Simulation summary

crystal, case, method, remark, log10 of the uptake rate ratio of W(110) to SiO2 at 150 °C
bare W(110) versus amorphous SiO2 with 4.1 OH per nm², "initial uptake of (cyclopentadienyl)tris(dimethylamido)hafnium after the inhibitor trimethoxy(propyl)silane (100 Pa; a full layer wherever it stays), precursor at 10 Pa", transition-state theory on optB88-vdW//r²SCAN+rVV10 (no better than guessing on published processes), "r2SCAN+rVV10 missed its lab check on sticking probabilities; first steps on ideal surfaces, not a film's selectivity; one patch of a glass that a learned potential made; the slab has a lower form; this approach missed its lab check on selectivity", -17.5